Compound	Space group	Case	Method	Result
Nb₃Mo₃AlSn intermetallic	R3	-	r²SCAN	product of bulk resistivity and electron mean free path 34.4 10⁻¹⁶ Ω m²; ρ × λ (best axis) 27.5 10⁻¹⁶ Ω m²; (ρλ)_max (worst axis) 39.4 10⁻¹⁶ Ω m²; current spin polarization P (majority minus minority) 0.00 %
CrAu₄ intermetallic	I4/m	-	r²SCAN	formation enthalpy -0.08 eV/atom
ordered Ga₀.₅Al₀.₅P	P-4m2	temperature: 300, grain: 2	r²SCAN	lattice thermal conductivity along [001] at 300 K obtained by solving the BTE with r2SCAN force constants 43.33 W/m·K
BeCu₂SiTe₄(001) surface	I-42m	-	r²SCAN	surface formation energy 0.47 J m-2
TaLiTeO₆	P-31c	temperature: 300	Boltzmann equation in r2SCAN	r²SCAN-calculated mean κph at 300 K 12.81 W/m·K; lattice thermal conductivity along the least conductive direction at 300 K (BTE, r2SCAN) 10.39 W/m·K; anisotropy factor κ_lat(max)/κ_lat(min) at T = 300 K from the BTE with the r2SCAN meta-GGA 1.70; mean ratio of phonon line width to phonon frequency at 300 K (DFT-BTE, r2SCAN) 1.55 %; r2SCAN BTE coherent share of κ_lat at 300 K 3.35 %
La4Ni3O10	I4/mmm	(103) surface	r²SCAN	surface formation energy 1.38 J m-2
K3Cd2SbO6	C2/m	-	r²SCAN	formation enthalpy -1.62 eV/atom
Sc5As2	C2/c	(311) surface	r²SCAN	surface formation energy 1.18 J m-2
ZrNi3Zn9	C2/m	-	r²SCAN	incompressibility 129 GPa
α-magnesium pyrovanadate	P2₁/c	-	r2SCAN+U	four-phonon scattering fraction for heat-carrying modes at 300 K from the Boltzmann transport equation with r2SCAN+U 3.8 %
FeAl₆ intermetallic	Cmcm	-	r²SCAN	formation enthalpy -0.13 eV/atom
neodymium palladium germanide Nd₂PdGe₃	Pmm2	-	Meep, on r2SCAN	wire-grid polarizer extinction ratio at 248 nm 27.7 dB; WGP transmission T (λ = 248 nm) 46 %